harmonic transition-state theory on r2SCAN+rVV10//rev-vdW-DF2 gives the reaction Ru(acac)2(CO)2* → Ru(acac)2(CO)* + CO* on Ru(0001) precovered with 1.9 acac per nm² (1.59 nm² cell, acac: acetylacetonate) (remark: the same calculation in rev-vdW-DF2 missed its lab check on clean surfaces' barriers; the saddle has no imaginary mode on a rigid slab; any barrier to entering the layer is left out; may be too fast, as any rise to the separated fragments isn't counted) a log10 of the reaction probability per collision from the gas (300 °C, if the layer doesn't block it) of 0.0. harmonic transition-state theory on r2SCAN+rVV10//rev-vdW-DF2 gives scission of surface-bound AlH(CH3)2 into surface-bound AlH(CH3) and CH3 on the Al/Rh termination of RhAl(110) (remark: the same calculation in rev-vdW-DF2 missed its lab check on barriers; only an estimate, as no saddle converged) a log10 of the reaction probability per collision from the gas (300 °C) of 0.0.